DFT results

MnFe₄Pt₃ (space group Pm), +2% biaxial strain in the (001) plane, other dimensions held
functional: PBEsol
electronic density of states near the Fermi level (within about 0.4 eV): 1.015 states/eV per atom
highest spin moment of any atom: 2.947 μB
strain energy: 13.32 meV atom⁻¹
average in-plane stress (σ_xx + σ_yy)/2 (tensile > 0): 7.931 GPa